Computed values

crystal  symmetry  case  functional  result
cubic ThTc₂  Fd3̄m  -  r2SCAN  mass density 12.22 g/cc; E_hull (compound itself excluded from the hull) 65 meV per atom; cohesion energy 6.22 eV per atom; D(E_F) 1.12 per eV per atom
trigonal Y₂ZrO₂I₄  P3m1  -  optB86b-vdW  formation energy from the elements -2.17 eV per atom
orthorhombic KCuP₃  Cmmm  -  r2SCAN  formation energy from the elements -0.24 eV per atom
tetragonal HoVO₄  I4₁/a  -  r2SCAN  mass density 6.68 g/cc; E_hull (compound itself excluded from the hull) 22 meV per atom
Ir5Zn2B2As  P4/mbm  -  r2SCAN  formation energy from the elements -0.19 eV per atom
LiAsSe2  Cc  gap: own, wavelength: 2000, thickness: 500  r²SCAN with independent particles and r²SCAN's gap, at 2000 nm  n(2000 nm) 3.35; birefringence (λ = 2000 nm) 0.561
rhombohedral AuRhS₂  R3̄m  -  HSE06, on the structure from r²SCAN  ion-clamped dielectric constant from the HSE06 hybrid functional 10.13
delafossite AgAlO₂  R3̄m  -  a calculation of effective masses (r²SCAN on HSE06's structure, without spin-orbit coupling)  energy separation between the VBM and the opposite-spin valence band edge 0.00 eV
CaLaO(BO3)  Pnma  -  HSE06, on the structure from r²SCAN, of the electrons alone, at long wavelengths  HSE06-calculated refractive-index anisotropy Δn 0.027; refractive index from the HSE06 hybrid functional 1.738
cubic LiRh₃H₈  Pm3̄m  -  r²SCAN with the coupling to phonons  electronic specific heat coefficient γ calculated with r2SCAN 22.96 mJ/(mol K²)
monoclinic LiAl(TeO₃)₂  P2₁/c  -  r2SCAN  average volume per atom 11.6 Å³/atom
KAu₂ Laves phase  P6₃/mmc  -  LDA  net magnetization 0.00 μB per atom